Calculated properties

Crystal; Case; Theory; Remark; Result
the gas-phase reaction BH2(iPr) → BH3 + propene; -; ωB97M(2)//PBE0-D3(BJ); "the same calculation in ωB97M-V missed its lab check; the saddle lies below the separated products"; single-step enthalpy barrier at 298 K 78.6 kJ/mol
Ir(111) with 3.9 F/nm² on the terrace; etch step *IrF4 + *F → IrF5(g) (the Ir is an adatom, and takes F from the terrace), 1.02 nm² cell; r²SCAN+rVV10; -; TS Bader partial charge on the reacting F atom -0.58 e